DFT results

compound	space group	case	functional	remark	result	measured
InOF	Fddd, no. 70	-	r²SCAN	-	density 6.57 g/cm³; energy above competing phases -23 meV/atom; cohesive energy 4.34 eV/atom	density = 6.6 g/cm³
ordered Mg₀.₇₅Cd₀.₂₅Te (210)	P4̄3m, no. 215	-	r2SCAN+rVV10	-	surface energy 0.5 J/m²	-
CuCdO₂ (copper cadmium oxide)	P4/mmm, no. 123	-	r2SCAN+U	-	shear modulus 47 GPa; Young's modulus 128 GPa	-
NiAl₂TiO₆ (nickel aluminum titanium oxide)	R3, no. 146	-	r²SCAN	-	shear modulus 116 GPa; Young's modulus 299 GPa	-
SrNi₂O₄ (strontium nickel oxide)	P2₁/m, no. 11	-	r2SCAN+U	-	density 5.44 g/cm³; energy above competing phases 33 meV/atom	-
CsBi2CuS4	Cmc21	-	r2SCANh	-	formation energy -0.7 eV per atom	-
Zn₅CN₂	P2₁, no. 4	-	r2SCAN+rVV10	-	density 5.56 g/cm³; energy above competing phases 38 meV/atom; cohesive energy 3.26 eV/atom; states at Fermi level 0.10 per eV per atom	-
Rh₃SbTe₅	P2/m, no. 10	-	r2SCAN+rVV10	-	magnetic moment 0.0 μB per atom	-
intermetallic Ir₂FeAl	Fm3̄m, no. 225	-	r²SCAN	-	magnetic moment 1.1 μB per atom	-
La₃V₄O₁₂ (lanthanum vanadium oxide)	P4₂/mmc, no. 131	-	r²SCAN	-	largest atomic moment 0.91 μB; magnetisation 0.00 T; size of the spin polarisation at Fermi level 0.00 %; lead of parallel spins over the best other order -28 meV per magnetic atom	-
BaB₈ (barium boride)	Im3̄m, no. 229	-	r²SCAN	-	density 3.67 g/cm³; cohesive energy 6.03 eV/atom; states at Fermi level 0.12 per eV per atom	-
PtGaAlO₅ (platinum gallium aluminum oxide)	Pnnm, no. 58	-	r²SCAN	-	magnetic moment 0.0 μB per atom	-
Rb₂KZrSeClF₄	P4mm, no. 99	-	HSE06	-	theoretical band gap 4.8 eV	-
ordered Hf₀.₁₂₅Ti₀.₈₇₅ (101̄1)	P6̄m2, no. 187	-	r²SCAN	-	surface energy 2.1 J/m²	-
orthorhombic NiGe (001)	-	spin-paired calculation	r²SCAN	-	work function 4.5 eV	-
intermetallic Ti₇Mn₈Sn₅ (311)	P4/m, no. 83	-	r²SCAN	-	surface energy 1.3 J/m²	-
W2Re3Os4B	P-6m2	no spin	r²SCAN	-	formation energy 0.0 eV per atom	-
As₆F₆	R3̄m, no. 166	-	r2SCAN+rVV10	-	volume 20 Å³ per atom	-
Ca2ZrO3	Pm	-	r²SCAN	-	formation energy -3.1 eV per atom	-
Ti3Te7	C2/m	-	r2SCAN+rVV10	-	formation energy -0.7 eV per atom	-
ordered HgGe₀.₅Si₀.₅As₂	I4̄, no. 82	-	r2SCAN+rVV10	-	shear modulus 33 GPa; Young's modulus 84 GPa	-
SrMn7O8	P3m1	-	r2SCAN+U	-	shear modulus 22 GPa; Young's modulus 62 GPa	-
FeTiO₃F	Cc, no. 9	transition: Néel	HSE06 fit to orders	-	mean-field Néel temperature by the fit to orders in HSE06 422 K; Curie-Weiss temperature by the fit to orders in HSE06 -495 K; magnon bandwidth by the fit to orders in HSE06 45 meV; magnon speed by the fit to orders in HSE06 14.9 km/s	-
Cu5Si3	I4/mcm	-	r²SCAN	-	magnetic moment 0.0 μB per atom	-
Pr₂Cd₃Sb₄ (praseodymium cadmium antimonide)	Cm, no. 8	spin-paired calculation	r2SCAN+rVV10	-	volume 31 Å³ per atom	-
FeRu(BO₃)₂	R3̄, no. 148	-	r2SCAN+U	-	lead of parallel spins over the best other order 3 meV per magnetic atom	-
GaSbPo₂ (011̄2)	R3̄m, no. 166	-	r2SCAN+D4	-	work function 4.2 eV	-
Mn₂GaGe (manganese gallium germanide)	I4/mmm, no. 139	(213) surface plane	r²SCAN	-	work function 4.4 eV	-
intermetallic TiNbVIn	F4̄3m, no. 216	-	r²SCAN	-	bulk modulus 124 GPa	-
intermetallic Co₃In	Cmcm, no. 63	-	r²SCAN	the magnetic order is undecided	largest atomic moment 1.95 μB; magnetisation 0.00 T; size of the spin polarisation at Fermi level 0.00 %; lead of parallel spins over the best other order -1 meV per magnetic atom	-
YRhO3	Pnma	-	r2SCAN+rVV10	-	density 7.05 g/cm³; energy above competing phases -54 meV/atom; cohesive energy 6.24 eV/atom	-
Li₂NiFe₂O₅ (lithium nickel iron oxide)	P1̄, no. 2	transition: Curie	HSE06 fit to orders, Monte Carlo	-	Curie temperature by the fit to orders in HSE06 176 K	-